First-principles data

4H-SiC (P63mc), Ge on C's site, 4H polytype, hexagonal (h) C site, charge +1, 1 unpaired electron, no free-carrier scattering, 1e20 defects/cm³, averaged over directions
functional: PBEsol (partly with r²SCAN force constants) + T-matrix and Boltzmann transport
remark: the same calculation in r2SCAN missed its lab check on dopants that give free carriers; leaves out scattering by the defect's spin or reorientation; rough, as its electronic state depends on the k-points; sensitive to a small gap between the defect's levels
κ_lat at room temperature with the defects modeled as pure mass disorder: 192 W/m·K

cassiterite (SnO₂), H at the O position, charge state +1, free-carrier scattering neglected, defect concentration 1 × 10²⁰ cm⁻³, directionally averaged
functional: PBEsol (partly with r²SCAN force constants) + T-matrix and Boltzmann transport
remark: the same calculation in r2SCAN missed its lab check on dopants that give free carriers; the defect's scattering is probably a little low; rough, as a distortion around the defect is nearly unstable
phonon thermal conductivity at room temperature with mean free paths limited to 20 nm by boundary scattering: 9.40 W/m·K
phonon thermal conductivity at room temperature with mean free paths limited to 100 nm by boundary scattering: 15.5 W/m·K
phonon thermal conductivity at room temperature with mean free paths limited to 1000 nm by boundary scattering: 21.5 W/m·K

α-Ga₂O₃, Fe at the Ga position, defect conc. 1E20/cm³, zero charge, 5 unpaired e⁻, directional avg.
functional: HSE06 (partly with r²SCAN force constants) + T-matrix and Boltzmann transport
remark: the same calculation in r2SCAN missed its lab check; leaves out scattering by the defect's spin or reorientation
phonon thermal conductivity at room temperature with mean free paths limited to 20 nm by boundary scattering: 5.68 W/m·K
phonon thermal conductivity at room temperature with mean free paths limited to 100 nm by boundary scattering: 8.64 W/m·K
phonon thermal conductivity at room temperature with mean free paths limited to 1000 nm by boundary scattering: 12.5 W/m·K

sapphire (Al₂O₃), Ni at the Al position, charge state +1, free-carrier scattering neglected, defect concentration 1 × 10²⁰ cm⁻³, directionally averaged
functional: r²SCAN + T-matrix and Boltzmann transport
remark: this method missed its lab check on dopants that give free carriers; the defect's scattering is probably a little low
phonon thermal conductivity at room temperature with mean free paths limited to 20 nm by boundary scattering: 12.3 W/m·K
phonon thermal conductivity at room temperature with mean free paths limited to 100 nm by boundary scattering: 20.4 W/m·K
phonon thermal conductivity at room temperature with mean free paths limited to 1000 nm by boundary scattering: 30.2 W/m·K

cubic GaSb, Sn at the Ga position, 1×10²⁰ cm⁻³ of defects in the +1 charge state, neglecting phonon-carrier scattering
functional: PBEsol (partly with r²SCAN force constants) + T-matrix and Boltzmann transport
remark: the same calculation in r2SCAN missed its lab check on dopants that give free carriers; the defect's scattering is probably a little low; the host's gap nearly or wholly closes in this functional
phonon thermal conductivity at room temperature with mean free paths limited to 20 nm by boundary scattering: 3.77 W/m·K
phonon thermal conductivity at room temperature with mean free paths limited to 100 nm by boundary scattering: 8.03 W/m·K
phonon thermal conductivity at room temperature with mean free paths limited to 1000 nm by boundary scattering: 15.6 W/m·K

ZnInGaO4 (R3m), Pt on In's site, ordered model, charge +1, no free-carrier scattering, 1e20 defects/cm³, averaged over directions
functional: PBEsol (partly with r²SCAN force constants) + T-matrix and Boltzmann transport
remark: the same calculation in r2SCAN missed its lab check on dopants that give free carriers; the real, disordered material conducts heat much less well
κ_lat at room temperature with the defects modeled as pure mass disorder: 21.0 W/m·K

wurtzite AlN (P6₃mc), Zn at the Al position, charge state -1, free-carrier scattering neglected, defect concentration 1 × 10²⁰ cm⁻³, directionally averaged
functional: HSE06 (partly with r²SCAN force constants) + T-matrix and Boltzmann transport
remark: the same calculation in r2SCAN missed its lab check on dopants that give free carriers
κ_lat at room temperature with the defects modeled as pure mass disorder: 201 W/m·K

monoclinic HfO₂, Sn at the Hf position, charge state -2, free-carrier scattering neglected, defect concentration 1 × 10²⁰ cm⁻³, directionally averaged
functional: HSE06 (partly with r²SCAN force constants) + T-matrix and Boltzmann transport
remark: the same calculation in r2SCAN missed its lab check on dopants that give free carriers; the host's anharmonic force constants fit less well than usual
κ_lat at room temperature with the defects modeled as pure mass disorder: 12.8 W/m·K

wurtzite BeO (P63mc), interstitial H, charge -1, no free-carrier scattering, averaged over directions
functional: HSE06 (partly with r²SCAN force constants) + T-matrix and Boltzmann transport
remark: the same calculation in r2SCAN missed its lab check on dopants that give free carriers; the defect's scattering is probably a little low
phonon thermal conductivity at room temperature and a defect density of 1 × 10¹⁷ cm⁻³: 382 W/m·K
phonon thermal conductivity at room temperature and a defect density of 1 × 10¹⁸ cm⁻³: 378 W/m·K
κ_L at room temperature with 1 × 10¹⁹ defects/cm³: 343 W/m·K
lattice contribution to the thermal conductivity at room temperature with 1 × 10²⁰ defects per cm³: 208 W/m·K
lattice thermal conductivity at room temperature for a defect concentration of 1 × 10²¹ cm⁻³: 83.8 W/m·K

wurtzite GaN, Al at the Ga position, neutral, defect concentration 1 × 10²⁰ cm⁻³
functional: PBEsol (partly with r²SCAN force constants) + T-matrix and Boltzmann transport
remark: the same calculation in r2SCAN missed its lab check
lattice thermal conductivity perpendicular to the c axis at room temperature: 167 W/m·K
κ_ph(300 K) along c: 160 W/m·K

c-Si, substitutional Rh atom, q = +1, no scattering by free electrons or holes
functional: PBEsol (partly with r²SCAN force constants) + T-matrix and Boltzmann transport
remark: the same calculation in r2SCAN missed its lab check on dopants that give free carriers; from a small supercell, whose images affect the defect strongly
phonon thermal conductivity at room temperature and a defect density of 1 × 10¹⁷ cm⁻³: 131 W/m·K
phonon thermal conductivity at room temperature and a defect density of 1 × 10¹⁸ cm⁻³: 127 W/m·K
κ_L at room temperature with 1 × 10¹⁹ defects/cm³: 108 W/m·K
lattice contribution to the thermal conductivity at room temperature with 1 × 10²⁰ defects per cm³: 64.1 W/m·K
lattice thermal conductivity at room temperature for a defect concentration of 1 × 10²¹ cm⁻³: 23.3 W/m·K

ZnTe (F-43m)
functional: r²SCAN + Boltzmann transport (3- and 4-phonon and isotope scattering)
remark: well above measurements, though those samples conduct poorly
phonon thermal conductivity at room temperature with mean free paths limited to 20 nm by boundary scattering: 3.05 W/m·K
phonon thermal conductivity at room temperature with mean free paths limited to 100 nm by boundary scattering: 6.63 W/m·K
phonon thermal conductivity at room temperature with mean free paths limited to 1000 nm by boundary scattering: 13.0 W/m·K

monoclinic ZrO₂ (P2₁/c), interstitial H, charge state +1, free-carrier scattering neglected, defect concentration 1 × 10²⁰ cm⁻³, directionally averaged
functional: r²SCAN + T-matrix and Boltzmann transport
remark: this method missed its lab check on dopants that give free carriers; the defect's scattering is probably a little low; the host's anharmonic force constants fit less well than usual
phonon thermal conductivity at room temperature with mean free paths limited to 20 nm by boundary scattering: 5.02 W/m·K
phonon thermal conductivity at room temperature with mean free paths limited to 100 nm by boundary scattering: 7.37 W/m·K
phonon thermal conductivity at room temperature with mean free paths limited to 1000 nm by boundary scattering: 9.61 W/m·K

cubic diamond (C), substitutional Ru atom, neutral, defect concentration 1 × 10²⁰ cm⁻³
functional: r²SCAN + T-matrix and Boltzmann transport
remark: this method missed its lab check
phonon thermal conductivity at room temperature with mean free paths limited to 20 nm by boundary scattering: 63.4 W/m·K
phonon thermal conductivity at room temperature with mean free paths limited to 100 nm by boundary scattering: 175 W/m·K
phonon thermal conductivity at room temperature with mean free paths limited to 1000 nm by boundary scattering: 334 W/m·K

MgO (Fm-3m), Hf on Mg's site, charge +2, no free-carrier scattering, 1e20 defects/cm³
functional: r²SCAN + T-matrix and Boltzmann transport
remark: this method missed its lab check on dopants that give free carriers; the defect's scattering is probably a little low
phonon thermal conductivity at room temperature with mean free paths limited to 20 nm by boundary scattering: 15.7 W/m·K
phonon thermal conductivity at room temperature with mean free paths limited to 100 nm by boundary scattering: 23.1 W/m·K
phonon thermal conductivity at room temperature with mean free paths limited to 1000 nm by boundary scattering: 29.3 W/m·K

BN (F-43m), Si on B's site, charge +1, no free-carrier scattering, 1e20 defects/cm³
functional: PBEsol (partly with r²SCAN force constants) + T-matrix and Boltzmann transport
remark: the same calculation in r2SCAN missed its lab check on dopants that give free carriers; the defect's scattering is probably a little low
lattice thermal conductivity at room temperature with defect scattering from force-constant changes only: 726 W/m·K